Calculated properties

RPBE on rescaled rev-vdW-DF2 geometries predicts that an interstitial O impurity in the subsurface of Rh(211) (stepped) (weakest-bound of 7 O_ads per cell (9.9 nm⁻²) taken to its lowest-energy site with depth between 2.15 and 4.3 Å, the rest remaining O_ads) (remark: the same calculation in rev-vdW-DF2 missed its lab check on pure metals) has an energy relative to O on the surface of 1.96 eV.
ωB97M-V/SMD//B3LYP-D4 predicts that the MoO3 model cluster MoO2(OH)-OMoO2OH at the second intermediate of its molybdenum–oxygen bond cleavage by H3PO4 in aqueous medium (no further explicit waters, etchant at 1 mol/L, a path on which the metal first binds the new group; at this point: with the bond whole and a new group other than water on the metal) has a Mo-O Wiberg bond order (bond to the leaving group) of 0.10, an intrinsic atomic orbital charge on the central Mo of 1.94 e and an intrinsic atomic orbital charge on the leaving O of -0.80 e.
ωB97M-V/SMD//B3LYP-D4 gives aqueous-phase rupture of the Zr–N linkage in Zr(OH)3-NHZr(OH)3, a molecular model of surface-oxidised zirconium nitride, by water alone (+3 explicit H2O, pure H2O, hydrolysis) (remark: this method missed its lab check; includes the metal's uptake of water; the metal may hold too few waters; forms with a further bridge, which can be much lower, were left out) a Gibbs energy of the reactant complex relative to the separated reactants (25 °C) of -152.4 kJ/mol.
HSE06 on r²SCAN geometries gives an O atom (bonded to 4 Zn; 3.70 Å from the defect) at interstitial H (charge +1; as a hydroxyl; nearest metals Zn at 2.4 Å, Zn at 2.4 Å, Zn at 2.5 Å, In at 2.7 Å and Zn at 2.7 Å) in non-crystalline In-Zn oxide of metal composition In:Zn = 1:5 (remark: such values missed their lab check; a learned potential made the glass) a quadrupole coupling C_Q of ¹⁷O of 1.13 MHz.
r²SCAN+rVV10 predicts that S on O's site near the interface of amorphous HfO2 on monolayer WS2 (6.0 Å into the amorphous HfO2 from interface 1, at a site bonded to 3 Hf, Fermi level at the VBM of monolayer WS2, against orthorhombic S8 and O2 molecules) (remark: one site in one model; not checked against measurements) has a formation energy (charge +2) of 2.99 eV, a formation energy (charge +1) of 3.74 eV and a formation energy (charge 0) of 3.55 eV.
r²SCAN+rVV10 gives monoclinic (P21/c) HfO2 where La occupies 3.12% of the cation sites and H occupies 1.56% of the anion sites (σ = 0, single SQS configuration, Hf31LaO63H) a monoclinic angle of 99.0 degrees and a volume per cation site of 34.54 Å³.
PBE0-D3(BJ)/SMD//B3LYP-D4 gives Si–Si bond scission by OH⁻ in water for the silicon model cluster Si(SiH3)F2–SiH3 (4 additional explicit water molecules, 1 M etchant, associative pathway, not the lowest path found) (remark: this method missed its lab check) a Gibbs energy barrier at 25 °C (largest rise from the reactants or any minimum reached first) of 39.9 kJ/mol.
r²SCAN on HSE06 geometries predicts that Ga on Si's site next to interstitial Na in alpha-quartz SiO2 in P3221 (charge +1, spin 1/2, about C1 symmetry, nucleus: Si with 4 O at 1.59 to 1.70 Å, 1.7 Å from the atom with the most spin) (remark: HSE06, which gave the structure, may spread the hole too far) has a net spin on the atom (in its Voronoi cell) of -0.013 electrons.
r²SCAN+rVV10 predicts that a surface O atom (bonded to H and 2 Mo; donating an H bond to O; 0.5 Å above the adsorbate-free surface's top heavy atom) beside reacted 2,2,6,6-tetramethyl-3,5-heptanedione (enol) (split into C11H19O2 (on Mo) and H (on O)) on Mo(110)-(2×1) with 0.5 ML of O in threefold hollow sites (adsorption density 0.55 nm⁻²) (remark: other products may be lower) has a bond length O-H of 0.97 Å, a shortest bond length O-Mo of 2.09 Å, a longest bond length O-Mo of 2.13 Å and a hydrogen-bond length from H to its acceptor (donated to O) of 2.12 Å.
PBEsol on HSE06 geometries predicts that Ge_C-V_C in cubic diamond (C) (charge 0, spin 1, about D3d symmetry, nucleus: C with 4 C at 1.54 to 1.56 Å, 2.46 Å from the atom with the most spin, mean of 6 alike) has an isotropic ¹³C hyperfine coupling a of 4.31 MHz, an axial ¹³C hyperfine coupling b (A∥ = a + 2b) of 1.11 MHz and a net spin on the atom (in its Voronoi cell) of 0.015 electrons.
RPBE on r²SCAN geometries predicts that aluminum impurity atoms dissolved in Si2 Ti1 in Cmcm, No. 63 (Δμ_i ≤ 0 and vacancy E_f ≥ 0 as the only bounds on the rich limits, no limits from other compounds) (remark: not checked against measurements) has an equilibrium activation energy of diffusion as an interstitial, from its most stable site (Ti-rich) of 5.79 eV and an equilibrium activation energy of diffusion as an interstitial, from its most stable site (Si-rich) of 5.10 eV.
DFT (r2SCAN) gives Au_In in zincblende InAs (neutral defect with 2 unpaired electrons) a displacement of Au from the lattice site of 0.07 Å.
r²SCAN+rVV10 on rev-vdW-DF2 geometries gives an ordered monolayer of the carboxylic acid C8H8O2 (R-COOH → RCOO* + H*, R = benzyl, H* on a surface anion) on pristine AlN(10-10) (remark: this kind of calculation missed its lab check) a packing density with the lowest energy per molecule (out of 2.59, 3.24 and 4.32) of 2.59 molecules/nm².
r²SCAN+rVV10 + harmonic transition-state theory on rescaled rev-vdW-DF2 geometries and vibrations predicts that outward diffusion of B at the TiN(100) surface (B coverage 1.4 nm⁻², lowest-energy subsurface site (depth ≤ 2.15 Å) → lowest-energy adsorption site) (remark: not checked against measurements; magnetic, but relaxed without spin; the highest saddle may be that of a move along the surface; the saddle leads to a state with a displaced host atom) has a log10 of the rate constant in s⁻¹ (200 °C) of 9.7, a log10 of the rate constant in s⁻¹ (300 °C) of 10.3 and a log10 of the rate constant in s⁻¹ (400 °C) of 10.7.
r²SCAN+rVV10 predicts that a shorted capacitor of polar (Pca21) ZrO2 (001) between W(110) electrodes (8 cation planes thick, bcc W strained to fit the film, abrupt single-domain model, polarization counted from cubic fluorite, with 1/2 O added and 1/2 H added for each outermost cation at its top interface, polarized away from the top interface, at the interface that the polarization points away from) (remark: not checked against measurements) has an areal density of contacts from the film's Zr to the electrode's W of 25.0 per nm², a shortest length of contacts from the film's Zr to the electrode's W of 3.17 Å and a mean length of contacts from the film's Zr to the electrode's W of 3.63 Å.
hybrid DFT (HSE06) gives Si_Ge-Y_Ge in alpha-quartz GeO2 in P3121, No. 152 (charge 0, spin 1/2, about C1 symmetry, nucleus: Ge with 4 O at 1.70 to 1.77 Å, 4.04 Å from the atom with the most spin) (remark: a lower, rearranged state exists) a quadrupole coupling eQVzz/h of ⁷³Ge of 32.5 MHz, a field-gradient asymmetry η of 0.55, a net spin on the atom (in its Voronoi cell) of 0.000 electrons and a net d spin on the atom (in its PAW sphere) of 0.001 electrons.
r²SCAN on HSE06 geometries predicts that Li on Ga's site next to O on N's site in wurtzite GaN in P63mc (charge 0, spin 1/2, about Cs symmetry, nucleus: N with 3 Ga at 1.94 Å, with the most spin) has a quadrupole coupling eQVzz/h of ¹⁴N of 3.60 MHz and a net spin on the atom (in its Voronoi cell) of 0.698 electrons.
r²SCAN+rVV10 on rescaled PBEsol geometries predicts that the (7 -1 1)-oriented surface of Pt in Fm-3m, No. 225 (miscut from (100), without reconstruction) (remark: not checked against measurements) has a work function of 5.7 eV.
collision-limit rate theory on CCSD(T)//ωB97X-D3(BJ) predicts that the homogeneous gas-phase silylation step YCl3 + SiH2Cl2 → Y(SiHCl2)Cl2 + HCl (remark: not checked against measurements; no saddle was found, and the real rate may be far lower; a species has a lower isomer; an atom bridges the metal and another atom in the product) has a log10 of an upper bound on the rate constant in cm³ molecule⁻¹ s⁻¹ (100 °C, high-pressure limit) of -31.3, a log10 of an upper bound on the rate constant in cm³ molecule⁻¹ s⁻¹ (200 °C, high-pressure limit) of -26.7, a log10 of an upper bound on the rate constant in cm³ molecule⁻¹ s⁻¹ (300 °C, high-pressure limit) of -23.7 and a log10 of an upper bound on the rate constant in cm³ molecule⁻¹ s⁻¹ (400 °C, high-pressure limit) of -21.6.
DFT (r2SCAN) gives Cu_Nb in ferroelectric LiNbO3 in R3c, No. 161 a distance from the Cu atom to its nearest neighbour, O (charge -4) of 2.02 Å and a displacement of the Cu atom from the lattice site (charge -4) of 0.02 Å.
ωB97M-V//ωB97X-D3(BJ) predicts that the gas-phase protolysis MoHCp(CO)3 + HCl → MoHCl(CO)3 + CpH (remark: this method missed its lab check on transition metals' reaction enthalpies) has a reaction enthalpy at 298 K of 141.7 kJ/mol, a Gibbs energy of reaction at 100 °C and 1 bar of 122.9 kJ/mol, a Gibbs energy of reaction at 200 °C and 1 bar of 118.0 kJ/mol, a Gibbs energy of reaction at 300 °C and 1 bar of 113.2 kJ/mol and a Gibbs energy of reaction at 400 °C and 1 bar of 108.6 kJ/mol.
LAK on r²SCAN geometries gives a Ga atom (bonded to 6 O; 3.65 Å from the defect) at interstitial H (charge +1; as a hydroxyl; nearest metals Ga at 2.5 Å, Ga at 2.5 Å, Ga at 2.8 Å, Ga at 2.8 Å and In at 3.0 Å) in amorphous multicomponent oxide with In, Ga and Zn cations in a mole ratio of 1:4:1 (remark: such values missed their lab check; a learned potential made the glass; the sign means little, as η is near 1) a quadrupole coupling C_Q of ⁷¹Ga of -23.5 MHz.
r²SCAN+rVV10 gives the band of the rock of SiH3 bonded to Si (mixed with the motion of the slab's own bonds; 4 modes per cell) at the reacting site after the step Si2H6(g) → SiH3* + SiH3* (at the two atoms of one dimer (bare Si and bare Si)) on otherwise H-covered Si0.75Ge0.25(001)-2×1 (2.4 nm² cell) (remark: not checked against measurements; the product may have lower forms) an infrared intensity (per cell, field normal to the surface) of 1.0 km/mol.
rev-vdW-DF2 predicts that an ordered monolayer of the phosphonic acid C8H19O3P (R-PO(OH)2 → RPO3* + H2, R = octyl) on pristine RuAl(110) (1-molecule cell, 3.99 molecules/nm²) (remark: r2SCAN+rVV10's magnetism here may be an artefact) has a number of gauche bonds in the tails of 0 per cell, a mean number of bonds to the surface of 4 per molecule, a mean bond length from the molecule's O to the surface's Al of 1.91 Å and a mean bond length from the molecule's O to the surface's Ru of 2.28 Å.